{"compound": "a-InGaZnO4 cooled at a rate of 270 × 10¹² K/s", "system": "In atom (neighbours O at 2.07, 2.11, 2.22 and 2.36 Å; nearest metal Zn at 2.91 Å; 1.77 Å from the defect) with the most spin in its sphere at an O vacancy (charge +1; the missing O was bonded to 1 In and 3 Zn; nearest metals In at 1.8 Å, Zn at 2.2 Å, Zn at 2.4 Å, Zn at 2.5 Å and Ga at 3.5 Å)", "method": "LAK on r2SCAN geometries", "remark": "not checked against measurements; a learned potential made the glass; it may ionize in a larger cell; the isotropic part lacks core polarization; this form is never the stable one in HSE06", "¹¹⁵In hyperfine tensor average (A_xx + A_yy + A_zz)/3 [MHz]": 3359, "principal hyperfine parameter A_ii of ¹¹⁵In (smallest in magnitude) [MHz]": 3275, "¹¹⁵In A-tensor principal value (middle by absolute value) [MHz]": 3281, "principal value of A(¹¹⁵In) with the largest magnitude [MHz]": 3520}
{"compound": "amorphous oxide with a metal composition of In:Ga:Zn = 2:1:3", "system": "In atom (neighbours O at 2.08, 2.13, 2.13, 2.15, 2.16 and 2.56 Å; nearest metal Zn at 2.99 Å; 4.53 Å from the defect) at an O vacancy holding one H (charge 0; as H on metal; the missing O was bonded to 1 In and 3 Zn; nearest metals Zn at 1.9 Å, Zn at 2.2 Å, In at 2.2 Å, Zn at 2.4 Å and Zn at 3.2 Å)", "method": "HSE06 on r2SCAN geometries", "remark": "not checked against measurements; a learned potential made the glass; it may ionize in a larger cell; this method's Ga and In couplings were 30 to 70% too small in two measured radicals; the isotropic part lacks core polarization; this form is never the stable one in HSE06", "¹¹⁵In hyperfine tensor average (A_xx + A_yy + A_zz)/3 [MHz]": 91.0, "principal hyperfine parameter A_ii of ¹¹⁵In (smallest in magnitude) [MHz]": 87.0, "¹¹⁵In A-tensor principal value (middle by absolute value) [MHz]": 87.0, "principal value of A(¹¹⁵In) with the largest magnitude [MHz]": 97.0}
{"compound": "amorphous oxide with a metal composition of In:Ga:Zn = 2:3:1", "system": "In atom (neighbours O at 2.06, 2.08, 2.10 and 2.16 Å; nearest metal Ga at 3.19 Å; 4.06 Å from the defect) at an O vacancy (charge +1; the missing O was bonded to 1 In, 1 Ga and 1 Zn; nearest metals Ga at 1.7 Å, Zn at 2.0 Å, In at 2.1 Å, In at 3.2 Å and Zn at 3.5 Å)", "method": "DFT-r2SCAN", "remark": "not checked against measurements; a learned potential made the glass; this method's Ga and In couplings were 30 to 70% too small in two measured radicals; the isotropic part lacks core polarization; this form is never the stable one in HSE06", "¹¹⁵In hyperfine tensor average (A_xx + A_yy + A_zz)/3 [MHz]": 238, "principal hyperfine parameter A_ii of ¹¹⁵In (smallest in magnitude) [MHz]": 234, "¹¹⁵In A-tensor principal value (middle by absolute value) [MHz]": 234, "principal value of A(¹¹⁵In) with the largest magnitude [MHz]": 245}
{"compound": "a-InGaO (In:Ga = 1:1)", "system": "In atom (neighbours O at 2.14, 2.14, 2.16, 2.17, 2.23 and 2.28 Å; nearest metal In at 3.25 Å; 4.87 Å from the defect) at an O vacancy holding two H (charge +1; as H2; the missing O was bonded to 3 Ga; nearest metals Ga at 1.8 Å, Ga at 2.2 Å, Ga at 2.3 Å, Ga at 3.3 Å and In at 3.4 Å)", "method": "DFT-r2SCAN", "remark": "not checked against measurements; a learned potential made the glass; it may ionize in a larger cell; this method's Ga and In couplings were 30 to 70% too small in two measured radicals; the isotropic part lacks core polarization; this form is never the stable one in HSE06", "¹¹⁵In hyperfine tensor average (A_xx + A_yy + A_zz)/3 [MHz]": 252, "principal hyperfine parameter A_ii of ¹¹⁵In (smallest in magnitude) [MHz]": 248, "¹¹⁵In A-tensor principal value (middle by absolute value) [MHz]": 249, "principal value of A(¹¹⁵In) with the largest magnitude [MHz]": 260}
{"compound": "amorphous oxide with a metal composition of In:Ga:Zn = 5:1:3", "system": "In atom (neighbours O at 2.07, 2.07, 2.09 and 2.17 Å; nearest metal Zn at 3.00 Å; 1.93 Å from the defect) at an O vacancy (charge +1; the missing O was bonded to 4 In; nearest metals In at 1.9 Å, In at 2.1 Å, In at 2.1 Å, In at 2.5 Å and Zn at 3.2 Å)", "method": "LAK on r2SCAN geometries", "remark": "not checked against measurements; a learned potential made the glass; the structure isn't a minimum in HSE06; it may ionize in a larger cell; the isotropic part lacks core polarization; this form is never the stable one in HSE06", "¹¹⁵In hyperfine tensor average (A_xx + A_yy + A_zz)/3 [MHz]": 755, "principal hyperfine parameter A_ii of ¹¹⁵In (smallest in magnitude) [MHz]": 719, "¹¹⁵In A-tensor principal value (middle by absolute value) [MHz]": 722, "principal value of A(¹¹⁵In) with the largest magnitude [MHz]": 823}
{"compound": "amorphous In-Ga oxide (In:Ga = 2:1)", "system": "In atom (neighbours O at 2.06, 2.08, 2.15, 2.21, 2.25 and 2.57 Å; nearest metal In at 3.11 Å; 5.37 Å from the defect) at an O vacancy (charge +1; the missing O was bonded to 3 In and 1 Ga; nearest metals In at 1.9 Å, In at 2.1 Å, Ga at 2.2 Å, In at 2.7 Å and Ga at 3.3 Å)", "method": "HSE06 on r2SCAN geometries", "remark": "not checked against measurements; a learned potential made the glass; this method's Ga and In couplings were 30 to 70% too small in two measured radicals; the isotropic part lacks core polarization; this form is never the stable one in HSE06", "¹¹⁵In hyperfine tensor average (A_xx + A_yy + A_zz)/3 [MHz]": 46.7, "principal hyperfine parameter A_ii of ¹¹⁵In (smallest in magnitude) [MHz]": 44.6, "¹¹⁵In A-tensor principal value (middle by absolute value) [MHz]": 44.9, "principal value of A(¹¹⁵In) with the largest magnitude [MHz]": 50.5}
{"compound": "amorphous oxide with a metal composition of In:Ga:Zn = 3:1:2", "system": "In atom (neighbours O at 2.10, 2.11, 2.12 and 2.19 Å; nearest metal In at 2.94 Å; 2.21 Å from the defect) at an O vacancy holding one H (charge 0; as H on metal; the missing O was bonded to 3 In and 1 Ga; nearest metals In at 2.0 Å, Ga at 2.1 Å, In at 2.2 Å, In at 2.3 Å and Zn at 3.2 Å)", "method": "LAK on r2SCAN geometries", "remark": "not checked against measurements; a learned potential made the glass; it may ionize in a larger cell; the isotropic part lacks core polarization; this form is never the stable one in HSE06", "¹¹⁵In hyperfine tensor average (A_xx + A_yy + A_zz)/3 [MHz]": 2019, "principal hyperfine parameter A_ii of ¹¹⁵In (smallest in magnitude) [MHz]": 1944, "¹¹⁵In A-tensor principal value (middle by absolute value) [MHz]": 1946, "principal value of A(¹¹⁵In) with the largest magnitude [MHz]": 2167}
{"compound": "a-InZnO (In:Zn = 1:1)", "system": "In atom (neighbours O at 2.07, 2.12, 2.24, 2.29, 2.29 and 2.42 Å; nearest metal Zn at 3.14 Å; 4.12 Å from the defect) at an O vacancy (charge +1; the missing O was bonded to 1 In and 2 Zn; nearest metals Zn at 1.8 Å, In at 2.0 Å, Zn at 2.3 Å, Zn at 3.4 Å and Zn at 3.5 Å)", "method": "HSE06 on r2SCAN geometries", "remark": "not checked against measurements; a learned potential made the glass; this method's Ga and In couplings were 30 to 70% too small in two measured radicals; the isotropic part lacks core polarization; this form is never the stable one in HSE06", "¹¹⁵In hyperfine tensor average (A_xx + A_yy + A_zz)/3 [MHz]": 22.4, "principal hyperfine parameter A_ii of ¹¹⁵In (smallest in magnitude) [MHz]": 20.6, "¹¹⁵In A-tensor principal value (middle by absolute value) [MHz]": 20.6, "principal value of A(¹¹⁵In) with the largest magnitude [MHz]": 25.9}
{"compound": "a-InZnO (In:Zn = 1:3)", "system": "In atom (neighbours O at 2.14, 2.15, 2.16, 2.18, 2.39 and 2.46 Å; H at 2.13 Å; nearest metal Zn at 2.99 Å; 2.13 Å from the defect) at interstitial H (charge 0; as H on metal; nearest metals Zn at 1.7 Å, Zn at 1.9 Å, In at 2.1 Å, In at 2.7 Å and Zn at 3.1 Å)", "method": "DFT-r2SCAN", "remark": "a learned potential made the glass; the structure isn't a minimum in HSE06; this method's Ga and In couplings were 30 to 70% too small in two measured radicals; the isotropic part lacks core polarization; this form is never the stable one in HSE06", "¹¹⁵In hyperfine tensor average (A_xx + A_yy + A_zz)/3 [MHz]": -117, "principal hyperfine parameter A_ii of ¹¹⁵In (smallest in magnitude) [MHz]": -96.0, "¹¹⁵In A-tensor principal value (middle by absolute value) [MHz]": -126, "principal value of A(¹¹⁵In) with the largest magnitude [MHz]": -128}
{"compound": "amorphous oxide with a metal composition of In:Ga:Zn = 4:2:3", "system": "In atom (neighbours O at 2.08, 2.11, 2.12, 2.19 and 2.19 Å; nearest metal Ga at 2.97 Å; 2.96 Å from the defect) at an O vacancy (charge +1; the missing O was bonded to 1 In and 2 Ga; nearest metals Ga at 1.8 Å, In at 1.9 Å, Ga at 2.9 Å, In at 3.0 Å and Zn at 3.3 Å)", "method": "LAK on r2SCAN geometries", "remark": "not checked against measurements; a learned potential made the glass; the isotropic part lacks core polarization; this form is never the stable one in HSE06", "¹¹⁵In hyperfine tensor average (A_xx + A_yy + A_zz)/3 [MHz]": -51.0, "principal hyperfine parameter A_ii of ¹¹⁵In (smallest in magnitude) [MHz]": -50.0, "¹¹⁵In A-tensor principal value (middle by absolute value) [MHz]": -50.3, "principal value of A(¹¹⁵In) with the largest magnitude [MHz]": -52.7}
{"compound": "amorphous oxide with a metal composition of In:Ga:Zn = 1:1:2", "system": "In atom (neighbours O at 2.09, 2.14, 2.15, 2.24 and 2.27 Å; nearest metal Zn at 2.83 Å; 2.19 Å from the defect) at an O vacancy (charge +1; the missing O was bonded to 1 In, 1 Ga and 2 Zn; nearest metals Zn at 1.8 Å, Ga at 1.9 Å, In at 2.2 Å, Zn at 2.4 Å and In at 3.4 Å)", "method": "LAK on r2SCAN geometries", "remark": "not checked against measurements; a learned potential made the glass; it may ionize in a larger cell; the isotropic part lacks core polarization; this form is never the stable one in HSE06", "¹¹⁵In hyperfine tensor average (A_xx + A_yy + A_zz)/3 [MHz]": 131, "principal hyperfine parameter A_ii of ¹¹⁵In (smallest in magnitude) [MHz]": 111, "¹¹⁵In A-tensor principal value (middle by absolute value) [MHz]": 113, "principal value of A(¹¹⁵In) with the largest magnitude [MHz]": 167}
{"compound": "a-InGaO (In:Ga = 1:2)", "system": "In atom (neighbours O at 2.05, 2.11, 2.13, 2.13, 2.16 and 2.39 Å; nearest metal Ga at 3.10 Å; 4.7 Å from the defect) at an O vacancy holding one H (charge 0; as H on metal; the missing O was bonded to 2 In and 1 Ga; nearest metals Ga at 1.8 Å, In at 2.2 Å, In at 2.3 Å, Ga at 3.0 Å and Ga at 3.4 Å)", "method": "DFT-r2SCAN", "remark": "not checked against measurements; a learned potential made the glass; this method's Ga and In couplings were 30 to 70% too small in two measured radicals; the isotropic part lacks core polarization; this form is never the stable one in HSE06", "¹¹⁵In hyperfine tensor average (A_xx + A_yy + A_zz)/3 [MHz]": 61.6, "principal hyperfine parameter A_ii of ¹¹⁵In (smallest in magnitude) [MHz]": 59.1, "¹¹⁵In A-tensor principal value (middle by absolute value) [MHz]": 59.4, "principal value of A(¹¹⁵In) with the largest magnitude [MHz]": 66.2}
{"compound": "a-InGaO (In:Ga = 1:5)", "system": "In atom (neighbours O at 2.08, 2.10, 2.27 and 2.46 Å; H at 2.19 Å; nearest metal Ga at 2.67 Å; 1.89 Å from the defect) at an O vacancy holding one H (charge 0; as H on metal; the missing O was bonded to 1 In and 2 Ga; nearest metals In at 1.9 Å, Ga at 2.0 Å, Ga at 2.3 Å, Ga at 3.2 Å and Ga at 3.6 Å)", "method": "DFT-r2SCAN", "remark": "not checked against measurements; a learned potential made the glass; this method's Ga and In couplings were 30 to 70% too small in two measured radicals; the isotropic part lacks core polarization; this form is never the stable one in HSE06", "¹¹⁵In hyperfine tensor average (A_xx + A_yy + A_zz)/3 [MHz]": 2486, "principal hyperfine parameter A_ii of ¹¹⁵In (smallest in magnitude) [MHz]": 2412, "¹¹⁵In A-tensor principal value (middle by absolute value) [MHz]": 2414, "principal value of A(¹¹⁵In) with the largest magnitude [MHz]": 2632}
{"compound": "amorphous In-Ga-Zn oxide (In:Ga:Zn = 2:1:2)", "system": "In atom (neighbours O at 2.10, 2.10, 2.11, 2.17 and 2.32 Å; nearest metal Zn at 3.08 Å; 5.3 Å from the defect) at an O vacancy (charge +1; the missing O was bonded to 3 In; nearest metals In at 2.1 Å, In at 2.2 Å, In at 2.6 Å, In at 3.3 Å and Zn at 3.5 Å)", "method": "HSE06 on r2SCAN geometries", "remark": "not checked against measurements; a learned potential made the glass; this method's Ga and In couplings were 30 to 70% too small in two measured radicals; the isotropic part lacks core polarization; this form is never the stable one in HSE06", "¹¹⁵In hyperfine tensor average (A_xx + A_yy + A_zz)/3 [MHz]": 55.7, "principal hyperfine parameter A_ii of ¹¹⁵In (smallest in magnitude) [MHz]": 54.7, "¹¹⁵In A-tensor principal value (middle by absolute value) [MHz]": 54.9, "principal value of A(¹¹⁵In) with the largest magnitude [MHz]": 57.5}
{"compound": "amorphous oxide with a metal composition of In:Ga:Zn = 1:2:1", "system": "In atom (neighbours O at 2.07, 2.09, 2.11, 2.15 and 2.34 Å; nearest metal Ga at 3.10 Å; 6.45 Å from the defect) at an O vacancy holding one H (charge 0; as H on metal; the missing O was bonded to 1 In and 2 Ga; nearest metals Ga at 1.9 Å, Ga at 1.9 Å, Zn at 3.0 Å, Ga at 3.1 Å and Ga at 3.2 Å)", "method": "DFT-r2SCAN", "remark": "not checked against measurements; a learned potential made the glass; this method's Ga and In couplings were 30 to 70% too small in two measured radicals; the isotropic part lacks core polarization; this form is never the stable one in HSE06", "¹¹⁵In hyperfine tensor average (A_xx + A_yy + A_zz)/3 [MHz]": 204, "principal hyperfine parameter A_ii of ¹¹⁵In (smallest in magnitude) [MHz]": 188, "¹¹⁵In A-tensor principal value (middle by absolute value) [MHz]": 190, "principal value of A(¹¹⁵In) with the largest magnitude [MHz]": 234}
{"compound": "amorphous oxide with a metal composition of In:Ga:Zn = 3:2:1", "system": "In atom (neighbours O at 2.07, 2.09, 2.14, 2.14 and 2.23 Å; nearest metal Ga at 3.11 Å; 4.77 Å from the defect) at an O vacancy (charge +1; the missing O was bonded to 1 In, 1 Ga and 2 Zn; nearest metals Ga at 1.9 Å, Zn at 2.2 Å, Zn at 2.2 Å, In at 2.4 Å and In at 3.5 Å)", "method": "HSE06 on r2SCAN geometries", "remark": "not checked against measurements; a learned potential made the glass; it may ionize in a larger cell; this method's Ga and In couplings were 30 to 70% too small in two measured radicals; the isotropic part lacks core polarization; this form is never the stable one in HSE06", "¹¹⁵In hyperfine tensor average (A_xx + A_yy + A_zz)/3 [MHz]": 87.0, "principal hyperfine parameter A_ii of ¹¹⁵In (smallest in magnitude) [MHz]": 83.0, "¹¹⁵In A-tensor principal value (middle by absolute value) [MHz]": 84.0, "principal value of A(¹¹⁵In) with the largest magnitude [MHz]": 96.0}
{"compound": "a-InZnO (In:Zn = 5:1)", "system": "In atom (neighbours O at 2.04, 2.10, 2.17, 2.25, 2.25 and 2.34 Å; nearest metal Zn at 2.98 Å; 3.95 Å from the defect) at an O vacancy holding two H (charge +1; as two H on metals; the missing O was bonded to 4 In and 1 Zn; nearest metals Zn at 1.9 Å, In at 2.4 Å, In at 2.6 Å, In at 2.8 Å and In at 2.8 Å)", "method": "LAK on r2SCAN geometries", "remark": "a learned potential made the glass; the structure isn't a minimum in HSE06; the isotropic part lacks core polarization; this form is never the stable one in HSE06", "¹¹⁵In hyperfine tensor average (A_xx + A_yy + A_zz)/3 [MHz]": -22.6, "principal hyperfine parameter A_ii of ¹¹⁵In (smallest in magnitude) [MHz]": -22.1, "¹¹⁵In A-tensor principal value (middle by absolute value) [MHz]": -22.5, "principal value of A(¹¹⁵In) with the largest magnitude [MHz]": -23.2}
{"compound": "amorphous oxide with a metal composition of In:Ga:Zn = 3:1:1", "system": "In atom (neighbours O at 2.11, 2.16, 2.17, 2.17, 2.22 and 2.35 Å; nearest metal Zn at 2.95 Å; 3.39 Å from the defect) at an O vacancy holding one H (charge 0; as H on metal; the missing O was bonded to 3 In and 1 Ga; nearest metals Ga at 1.6 Å, In at 2.3 Å, In at 2.5 Å, In at 3.6 Å and Ga at 3.8 Å)", "method": "LAK on r2SCAN geometries", "remark": "not checked against measurements; a learned potential made the glass; it may ionize in a larger cell; the isotropic part lacks core polarization; this form is never the stable one in HSE06", "¹¹⁵In hyperfine tensor average (A_xx + A_yy + A_zz)/3 [MHz]": 86.0, "principal hyperfine parameter A_ii of ¹¹⁵In (smallest in magnitude) [MHz]": 81.0, "¹¹⁵In A-tensor principal value (middle by absolute value) [MHz]": 82.0, "principal value of A(¹¹⁵In) with the largest magnitude [MHz]": 96.0}
{"compound": "a-InZnO (In:Zn = 2:1)", "system": "In atom (neighbours O at 2.08, 2.10, 2.13, 2.18 and 2.23 Å; nearest metal In at 3.12 Å; 4.67 Å from the defect) at an O vacancy (charge +1; the missing O was bonded to 3 In; nearest metals In at 1.5 Å, In at 1.9 Å, In at 3.4 Å, Zn at 3.5 Å and In at 3.5 Å)", "method": "LAK on r2SCAN geometries", "remark": "not checked against measurements; a learned potential made the glass; it may ionize in a larger cell; the isotropic part lacks core polarization; this form is never the stable one in HSE06", "¹¹⁵In hyperfine tensor average (A_xx + A_yy + A_zz)/3 [MHz]": 99.0, "principal hyperfine parameter A_ii of ¹¹⁵In (smallest in magnitude) [MHz]": 96.0, "¹¹⁵In A-tensor principal value (middle by absolute value) [MHz]": 97.0, "principal value of A(¹¹⁵In) with the largest magnitude [MHz]": 104}
{"compound": "amorphous oxide with a metal composition of In:Ga:Zn = 5:1:6", "system": "In atom (neighbours O at 2.06, 2.11, 2.20 and 2.21 Å; nearest metal Zn at 3.02 Å; 1.96 Å from the defect) with the most spin in its sphere at an O vacancy (charge +1; the missing O was bonded to 1 In, 1 Ga and 2 Zn; nearest metals Ga at 1.9 Å, In at 2.0 Å, Zn at 2.0 Å, Zn at 2.8 Å and Zn at 2.9 Å)", "method": "LAK on r2SCAN geometries", "remark": "not checked against measurements; a learned potential made the glass; it may ionize in a larger cell; the isotropic part lacks core polarization; this form is never the stable one in HSE06", "¹¹⁵In hyperfine tensor average (A_xx + A_yy + A_zz)/3 [MHz]": 2316, "principal hyperfine parameter A_ii of ¹¹⁵In (smallest in magnitude) [MHz]": 2225, "¹¹⁵In A-tensor principal value (middle by absolute value) [MHz]": 2229, "principal value of A(¹¹⁵In) with the largest magnitude [MHz]": 2495}
{"compound": "a-InZnO (In:Zn = 1:2)", "system": "In atom (neighbours O at 2.07, 2.12, 2.14, 2.19 and 2.24 Å; nearest metal Zn at 3.04 Å; 3.31 Å from the defect) at interstitial H (charge 0; as H on metal; nearest metals Zn at 1.7 Å, Zn at 1.8 Å, Zn at 2.5 Å, Zn at 3.1 Å and In at 3.3 Å)", "method": "LAK on r2SCAN geometries", "remark": "a learned potential made the glass; the structure isn't a minimum in HSE06; the isotropic part lacks core polarization; this form is never the stable one in HSE06", "¹¹⁵In hyperfine tensor average (A_xx + A_yy + A_zz)/3 [MHz]": -59.8, "principal hyperfine parameter A_ii of ¹¹⁵In (smallest in magnitude) [MHz]": -58.4, "¹¹⁵In A-tensor principal value (middle by absolute value) [MHz]": -59.2, "principal value of A(¹¹⁵In) with the largest magnitude [MHz]": -61.7}